First-principles data

Within revTPSS, MgHfTiAg (P4mm) is found to have a mean density of states in a window of roughly ±0.2 eV centred on EF of 0.542 states/eV per atom and a mean Fermi velocity ⟨vF⟩ of 3.624 10⁵ m/s.
FeIr6Cu (P4/mmm) (-3.6% axial strain in the [110] direction) was studied in DFT (r2SCAN), where its unit cell dimension a equals 3.744 Å, its unit-cell edge length c equals 7.752 Å, its mass density equals 19.47 g/cm^3, its average distance from each atom to its closest neighbor equals 2.598 Å, its shortest Ir–X distance (X in the first shell) equals 2.598 Å and its maximum distance from Ir to its first-shell neighbors equals 2.706 Å.
Within vdW-DF-cx, TaPtS4 (P2/m) (at a pressure of 0.5 GPa) is found to have a mean density of states in a window of roughly ±0.2 eV centred on EF of 0.537 states/eV per atom.
Within DFT (r2SCAN), Mn6Zn7 (R-3m) (remark: not the ground state) is found to have a mean density of states in a window of roughly ±0.4 eV centred on EF of 0.534 states/eV per atom, a spin polarization near the Fermi level of -46.93 %, a shear modulus (VRH average) of 48.66 GPa, a Young's modulus (Voigt–Reuss–Hill average) of 124.1 GPa, an elastic stiffness coefficient c11 of 157.8 GPa and an elastic stiffness coefficient c12 of 57.30 GPa.
diphosphorus trisulfide (P2S3) (Pnma) was studied in r2SCAN+D3(BJ), where its computed direct gap Eg,dir equals 1.062 eV.
TiVCr2N4 (Pmmm) was studied in hybrid DFT (HSE06) (remark: doubtful), where its largest local magnetic moment (spin contribution) equals 2.713 Bohr magnetons.
Ru2BC (P-6m2) was studied in SevenNet-l3i5 (machine-learned potential), where its atomic volume equals 10.3 Å^3/atom.
ZnGaF5 (Immm) was studied in PET-MAD-S 1.6+D3(BJ) (machine-learned potential), where its lowest Γ-point phonon frequency excluding acoustic modes (imaginary reported as negative) equals -36.05 cm-1.
Within DFT (r2SCAN), K5AgO2Se (P4/mmm) (-1% axial strain in the [001] direction) is found to have an atomic volume of 28.2 Å^3/atom.
Sr2AsI (R-3m) was studied in DFT (r2SCAN), where its elastic stiffness coefficient c13 equals 16.63 GPa, its elastic stiffness coefficient c33 equals 44.08 GPa, its elastic stiffness coefficient c44 equals 17.26 GPa, its isotropic Poisson ratio (VRH) equals 0.238, its vL (polycrystal) equals 3.522 km s⁻¹ and its polycrystalline transverse sound velocity equals 2.066 km s⁻¹.
InAl2C (P63/mmc) (at 2 GPa) was studied in PET-MAD-S 1.6 (machine-learned potential), where its atomic volume equals 14.4 Å^3/atom.
Within GW (G0W0@r2SCAN), C2H12F6N6Ti (C2/m) (+1.2% biaxial strain in the (001) plane) is found to have a computed direct gap Eg,dir of 7.209 eV.